Q: What does r2SCAN meta-GGA give for Hf4CrGa3N (P-31m)?
A: The magnetic moment per atom is 0.0 μB per atom.

Q: What does r2SCAN meta-GGA give for La3Hf4N3 (P312, #149) (remark: the magnetic order is undecided)?
A: The magnetic moment per atom is 0.0 μB per atom.

Task: estimate the r2SCAN meta-GGA result for BeAlON (P6_3mc, #186).
Answer: magnetic moment per atom 0.0 μB per atom

Q: What does r2SCAN+U+rVV10 give for TiW2O7 (P-1, #2)?
A: The site magnetic moment (max.) is 0.45 μ_B, the magnetic polarization J is 0.21 T and the lowest energy among non-FM spin configurations, referenced to FM is 8 meV per magnetic atom.

Task: estimate the r2SCAN meta-GGA result for BeSiO3 (R-3c).
Answer: ΔH_f -2.7 eV/atom

Q: What does diffusion Monte Carlo on cohesion (with LDA's fixed nodes) give for CsAl2I7 (Pnma, #62)?
A: The DMC cohesive energy is 2.78 eV/atom.

Task: estimate the r2SCAN meta-GGA result for Ti6N (P-31c, #163).
Answer: computed band-gap energy 0.0 eV

Q: What does r2SCAN+rVV10 give for Ti2CN4 (P-1)?
A: The ΔH_f is -1.1 eV/atom.

Task: estimate the r2SCAN+rVV10 result for Bi2Sn2O5 (P2_1, #4).
Answer: mean atomic volume 17 Å³/atom

Q: What does r2SCAN+rVV10 give for Ga4Bi3Sb (P-43m, #215)?
A: The ΔH_f is 0.0 eV/atom.

Task: estimate the r2SCAN meta-GGA result for PtHg (P6_3/mmc, #194).
Answer: magnetic moment per atom 0.0 μB per atom

Q: What does HSE06 hybrid DFT give for Cu(SO2)4(AsF6)2 (P2_1/c, #14)?
A: The computed band-gap energy is 4.2 eV.

Q: What does r2SCAN meta-GGA give for Na2ZnH2O (Cmc2_1, #36)?
A: The ΔH_f is -0.8 eV/atom.

Q: What does r2SCAN meta-GGA give for Cr2MnGe (I4/mmm, #139)?
A: The site magnetic moment (max.) is 3.35 μ_B, the magnetic polarization J is 0.58 T and the absolute value of the spin polarization at E_F is 23 %.

Q: What does r2SCAN meta-GGA give for Cu3CrTe2S2 (Cmm2, #35)?
A: The compression modulus is 38 GPa.

Q: What does r2SCAN meta-GGA give for KGd4H3Br8 (Pmm2, #25)?
A: The ΔH_f is -1.7 eV/atom.

Task: estimate the r2SCAN meta-GGA result for CoAlB (Amm2, #38).
Answer: computed band-gap energy 0.0 eV

Task: estimate the r2SCAN meta-GGA result for Y2Al (P6_3/mmc, #194).
Answer: ΔH_f -0.3 eV/atom

Q: What does r2SCAN+U+rVV10 give for MnFeO2(OH) (Pbcn)?
A: The ΔH_f is -1.6 eV/atom.

Q: What does r2SCAN+rVV10 give for CoGaNbS4 (Pc, #7)?
A: The magnetic moment per atom is 0.0 μB per atom.

Q: What does r2SCAN+rVV10 give for ZrNb2O7 (P2_1/c, #14)?
A: The computed lowest direct bandgap is 3.23 eV.

Task: estimate the r2SCAN meta-GGA result for Li2Hf2IrPtAlSn (I2_12_12_1, #24).
Answer: mass per unit volume 11.68 g/cm^3, energy above the convex hull of competing phases -1 meV/atom and cohesive energy 5.34 eV/atom

Task: estimate the r2SCAN+rVV10 result for Ni2InSb3 (P2_1/m, #11).
Answer: mass per unit volume 8.00 g/cm^3, energy above the convex hull of competing phases 58 meV/atom, cohesive energy 3.67 eV/atom and Fermi-level density of states 0.33 per eV per atom

Q: What does r2SCAN+U give for NiCr2ReO6 (R-3, #148)?
A: The magnetic moment per atom is 0.5 μB per atom.

Task: estimate the r2SCAN meta-GGA result for BaLaNiRuO6 (R3, #146).
Answer: ΔH_f -2.3 eV/atom

Task: estimate the r2SCAN meta-GGA result for CoRu3 (P-3m1).
Answer: mass per unit volume 11.62 g/cm^3, energy above the convex hull of competing phases 66 meV/atom, cohesive energy 5.84 eV/atom and Fermi-level density of states 0.89 per eV per atom

Q: What does r2SCAN meta-GGA give for Mg2Ga2O3 (P2/m)?
A: The mean atomic volume is 11 Å³/atom.

Q: What does r2SCAN+rVV10 give for a (33-1)-oriented surface of CdZn2TeSe2 (Cc, #9)?
A: The surface energy per unit area is 0.5 J/m².

Q: What does HSE06 hybrid DFT give for Li2Mn2GeO5 (Cmc2_1, #36)?
A: The computed lowest direct bandgap is 2.21 eV.

Task: estimate the r2SCAN meta-GGA result for Gd2NbO5 (P4mm, #99).
Answer: ΔH_f -3.3 eV/atom

Q: What does r2SCAN meta-GGA give for Ti6IrCu (P2_1/m, #11)?
A: The ΔH_f is -0.3 eV/atom.

Q: What does r2SCAN meta-GGA give for Al7C (P2/m, #10)?
A: The mean atomic volume is 15 Å³/atom.